antifluorite Be2B (Fm-3m): theory against experiment

### Shear modulus
| source | value | notes |
|---|---|---|
| DFT (PBE) | 113 GPa | calculated |
| rev-vdW-DF2 | 114 GPa | calculated |
| revPBE | 111 GPa | calculated |
| r2SCAN0 | 104 GPa | calculated |
| vdW-DF-cx | 113 GPa | calculated |
| DFT (r2SCAN) | 120 GPa | calculated |
| PBE0 | 101 GPa | calculated |
| DFT (PBEsol) | 114 GPa | calculated |
| r2SCAN+D4 | 121 GPa | calculated |
| hybrid DFT (HSE06) | 109 GPa | calculated |
| DFT-LDA | 119 GPa | calculated |
| rVV10 | 115 GPa | calculated |
| optB86b-vdW | 113 GPa | calculated |
| SCAN | 117 GPa | calculated |
| measured | 130 GPa | ceramic, contains BeO and BeB2 impurities, some porosity |

### Lattice constant a
| source | value | notes |
|---|---|---|
| revPBE+D3 | 4.467 Å | calculated |
| RPBE | 4.603 Å | calculated |
| DFT (r2SCAN) | 4.571 Å | calculated |
| r2SCAN0 | 4.561 Å | calculated |
| vdW-DF-cx | 4.584 Å | calculated |
| PBE0 | 4.558 Å | calculated |
| DFT (PBEsol) | 4.553 Å | calculated |
| MS2 | 4.556 Å | calculated |
| DFT (PBE) | 4.57 Å | calculated |
| hybrid DFT (HSE06) | 4.56 Å | calculated |
| PBE+D3 | 4.506 Å | calculated |
| AM05 | 4.555 Å | calculated |
| DFT-LDA | 4.506 Å | calculated |
| rVV10 | 4.565 Å | calculated |
| measured | 4.67 Å | cubic |

### Formation energy
| source | value | notes |
|---|---|---|
| BEEF-vdW | 0.048 eV/atom | calculated |
| hybrid DFT (HSE06) | 0.087 eV/atom | calculated |
| optB88-vdW | -0.018 eV/atom | calculated |
| HSEsol | 0.094 eV/atom | calculated |
| DFT-LDA | 0.047 eV/atom | calculated |
| LAK | 0.091 eV/atom | calculated |
| revPBE+D3 | 0.075 eV/atom | calculated |
| MS2 | 0.072 eV/atom | calculated |
| DFT (PBE) | 0.042 eV/atom | calculated |
| PBE+D3 | 0.059 eV/atom | calculated |
| RPBE | 0.041 eV/atom | calculated |
| DFT (r2SCAN) | 0.052 eV/atom | calculated |
| PBE0 | 0.109 eV/atom | calculated |
| DFT (PBEsol) | 0.052 eV/atom | calculated |
| measured | -16.7 kcal/mol, or -0.241 eV/atom | formation enthalpy, 298 K |